Computed values

* alpha-cristobalite SiO2 (101) surface, single silanol coverage 4.9 /nm², reaction O-TaCl4* + BEt3 → O-TaEtCl3* + BEt2Cl (ligand swap with a co-reactant; following O-H* + TaCl5 → O-TaCl4* + HCl; the grafted Ta is bonded to one O and one OH of the surface), 1.63 nm² cell: r2SCAN+rVV10 bond distance of the new Ta-C bond in the product state 2.13 Å